First-principles data

Task: estimate the ωB97M-V//ωB97X-D3(BJ) result for gaseous Rh(NH2) (name: amidorhodium) (remark: spin-contaminated).
Answer: weight of Rh-centered 5s orbitals in the relaxed anion's excess-electron orbital 64 %, weight of Rh-centered 4d orbitals in the relaxed anion's excess-electron orbital 28 % and RMS radius of the excess-electron orbital in the relaxed anion 2.2 Å

Task: estimate the hybrid DFT (HSE06) result for Ag_{i} in monoclinic hafnia (#14) (overall spin moment 1 μB when the defect charge is 0, 0 μB when it is -1) (remark: one charge is never the lowest (negative U); one vibration describes it poorly; such barriers missed their lab check, and real ones can be far lower).
Answer: classical thermal barrier for electron capture from the 1D configuration-coordinate model, starting charge state 0 0.00 eV and Marcus-theory energy barrier to electron capture, initial charge 0 0.00 eV

Q: What does HSE06 ΔSCF on r2SCAN geometries give for an O atom (neighbours Ga at 1.84 Å (which has 4 O), Zn at 1.98 Å (4 O), Zn at 2.04 Å (4 O), Zn at 2.21 Å (4 O)) in amorphous oxide of Ga and Zn in the atomic ratio 1:1 (pristine structure from quench run 1) (remark: not checked against measurements; a learned potential made the glass)?
A: The ΔBE(O 1s) relative to the O mean in the defect-free film is 0.09 eV.

Q: What does r2SCAN ΔSCF on HSE06 geometries give for a Si atom (bonded to 4 O at 1.62 to 1.63 Å; 5.8 Å into the amorphous SiO2 from the interface) in a stack of a-La2O3 on a-SiO2 (remark: atoms' shifts narrowly missed their lab check; one small model of the interface; the frozen core made Si's shifts 12% too large in test molecules)?
A: The Si 2p core-level shift with respect to the mean binding energy in the a-SiO2 interior is -0.13 eV.